Calculations on the removal of one surface atom as NH3(g) on initially clean β-Si₃N₄(101̄0) surface after adsorption of 3.0 HBr molecules per nm² (surface unit cell of 1.32 nm²) with HSE06//r2SCAN+rVV10 (remark: not checked against measurements; a rebuilt layer, which a real surface needn't reach; an upper bound) yield an E_removal (easiest site found, any ligands from the surface) of 9.88 eV. With r2SCAN+rVV10, we obtain for the band of the Si-O stretch of OH bonded to Si (mixed with the motion of the slab's own bonds; the higher in wavenumber of 2 such; one mode per cell) at the reacting site after the step O-HfCl3* + iPrOH → O-HfCl2(OiPr)* + HCl (earlier: HfCl4 binds at O-H and loses Cl as HCl) on hydroxylated (101) face of α-cristobalite SiO₂ with 4.9 OH nm⁻² present as single silanols (1.6 nm² supercell) (remark: such values missed their lab check in r2SCAN+rVV10; the product may have lower forms) an ω_harm of 980 cm^-1 and an ω_harm (D in place of H) of 957 cm^-1. Calculations on the third intermediate in the aqueous cleavage of the Si-O bond of Si(NH2)(OH)2-OSiH3 (a cluster model of silicon oxynitride) by H3PO4 with H3O⁺ (3 further explicit waters, etchant at 1 mol/L, its parts already together, associative path; at this point: adduct) with B3LYP-D4/C-PCM yield a d(Si–O) for the bond to the leaving group of 1.692 Å. Calculations on an unsupported (0001) film with a thickness of 0.19 nm, made of hexagonal Pd₂Si [P6̄2m, no. 189] (1-layer slab, Pd/Si termination on both surfaces, cleavage plane 1.75 Å above the next Pd/Si plane, 300 K, transport along [11̄00]) with RPBE on rescaled r2SCAN geometries (remark: not checked against measurements) yield a width-normalised Sharvin conductance GSh/W of 3.12 G₀/nm, a specific ballistic conductance Gb/A of 1.22 ×10¹⁵ S/m², a ratio of ballistic conductance per cross-sectional area to that of the bulk of 3.45 and a ratio of electrical conductivity to that of the bulk for a common constant relaxation time of 4.07. With r²SCAN, we obtain for a Ga atom (with a share of the trapped electrons; neighbours O at 1.83, 1.92 and 1.98 Å; nearest metal Ga at 2.47 Å; 1.69 Å from the defect) at an O vacancy (charge 0; the missing O was bonded to 2 Ga; nearest metals Ga at 1.6 Å, Ga at 1.7 Å, Ga at 2.6 Å, In at 3.3 Å and In at 3.5 Å) in amorphous In-Ga oxide (In:Ga = 1:2) (remark: not checked against measurements; a learned potential made the glass; with the core hole its sign may differ) an initial-state Ga 1s binding energy relative to the average for gallium in the defect-free film of 0.26 eV and an initial-state chemical shift of the Ga 1s XPS binding energy from the same atom's defect-free value of 0.12 eV. With HISS, we obtain for V_O with added H near the a-Al₂O₃/a-SiO₂ interface (0.5 Å into the a-SiO₂ from interface 1) (remark: one site in one model; shallow levels aren't counted; the passivant doesn't stay bonded at the defect; includes a wider rearrangement of the stack; its depth differs with its charge) a thermodynamically stable charge state with EF at the valence band maximum of amorphous Al₂O₃ of 3 e and a charge state of lowest formation energy at the conduction band minimum of amorphous Al₂O₃ of -1 e. Calculations on HfSiO₄/Si(001) interface with a nearby oxygen vacancy (0.9 Å into the amorphous HfSiO4 from interface 1, the upper (001) face of Si against HfSiO4, total charge +1, reaction: among the atoms of Si-H-Si, a step that breaks Si-H and forms Si-Si, O-Hf and O-H) with r2SCAN + harmonic transition-state theory (remark: one path at one site in one model; a more direct path may be much lower; only H's modes are counted; no tunnelling; not checked against measurements) yield a H/D KIE for the forward step at 125 °C of 1.8, a H/D KIE for the forward step at 400 °C of 1.6, a kinetic isotope effect on the reverse rate constant, kH/kD, at 125 °C of 4.3 and a kinetic isotope effect on the reverse rate constant, kH/kD, at 400 °C of 2.6. With r2SCAN+rVV10, we obtain for the reaction Mo(CO)6 → Mo(CO)5* + CO* (dissociative adsorption) on bare Ir(111) (1.02 nm² cell) (remark: other bonds change too) a ZPE contribution to the overall reaction energy, from the separated reactants to the product of -0.02 eV. With rev-vdW-DF2, we obtain for CH₃O on C₆H₆/Mo(321) at a precoverage of 1.2 C₆H₆/nm² (1.67 nm² surface supercell) a d_min(O–Mo), adsorbate O to surface Mo of 2.10 Å, a d(C–H) in the adsorbate of 1.10 Å and a d(C–O) in the adsorbate of 1.43 Å. With PBEsol on HSE06 geometries, we obtain for N on a lattice site adjacent to N on a lattice site (N_C–N_C) in diamond (C) (charge +1, spin 1/2, about D3d symmetry, nucleus: C with 1 N at 1.48 Å and 3 C at 1.53 to 1.55 Å, 1.48 Å from the atom with the most spin, mean of 6 alike) a carbon-13 contact hyperfine coupling of -9.20 MHz, an axial component b of the carbon-13 hyperfine tensor (A∥ = a + 2b) of 1.43 MHz and a spin density integrated over the atom's Voronoi cell of 0.001 electrons. Calculations on CH₃ adsorbate on the Al/Ni-terminated NiAl(110) surface carrying 3.0 C2H5C5H4 per nm² (1.64 nm² surface supercell) with rev-vdW-DF2 (remark: this method missed its lab check on clean surfaces) yield a chemisorption or physisorption energy (negative if bound) of -1.56 eV. With r2SCAN-D4//ωB97X-D3(BJ), we obtain for gaseous Cr(CO)4(CNMe) (name: tetracarbonyl(methyl isocyanide)chromium) (remark: not checked against measurements; the double hybrid and the other functionals disagree; a ground state's spin is unsure; this method's vertical and adiabatic electronic energies are in an impossible order, so at least one is poor) an adiabatic ionization energy of 7.59 eV. With r²SCAN, we obtain for an extra Ir atom in porous organosilicate glass (SiCOH) with two methyl groups to three Si (charge 0, mean over cells) (remark: not checked against measurements; the glass is a bond-switching model; a saddle is unconfirmed) a migration barrier over 10 Å from the lowest-energy site of 2.04 eV. Calculations on the reaction Si-CH3 + H2S → Si-SH + CH4 of one molecule with one Si-CH3 bond in hydrogenated amorphous silicon carbide (SiC:H) with 42% H (modelled as Si40C44H60) (at one 1.89 Å bond picked as typical, with the attacked Si bonded to 4 C, and the leaving C to 3 H and 1 Si at angles of 111°, 111° and 112° to the bond) with transition-state theory on r2SCAN+rVV10 (remark: not checked against measurements; the glass is a bond-switching model; may be several orders of magnitude too high; no tunnelling or back reaction) yield a common logarithm of the rate constant in s⁻¹ at T = 25 °C, given a molecule neighboring the bond of -14.7 and a base-10 logarithm of the per-bond reaction rate in s⁻¹ under equilibrium with the gas phase (p = 1 bar, T = 25 °C) of -38.4. Calculations on an O atom (bonded to 2 In, 1 Ga and 1 Zn at 1.87 to 2.38 Å) in amorphous oxide with a metal composition of In:Ga:Zn = 2:1:2 (no defects, quench #5) with r2SCAN with semicore states (remark: such values missed their lab check; a learned potential made the glass) yield a ¹⁷O NMR quadrupolar coupling parameter C_Q of 3.56 MHz. With HSE06 on r2SCAN geometries, we obtain for an O atom (bonded to 1 In and 3 Zn; 2.75 Å from the defect) at an O vacancy (charge +2; the missing O was bonded to 2 In and 2 Zn; nearest metals Zn at 2.1 Å, Zn at 2.5 Å, In at 2.5 Å, Zn at 2.9 Å and In at 2.9 Å) in amorphous In-Zn oxide (In:Zn = 1:3) (remark: such values missed their lab check; a learned potential made the glass; includes a lasting rearrangement of the glass) a ¹⁷O NMR quadrupolar coupling parameter C_Q of -2.46 MHz.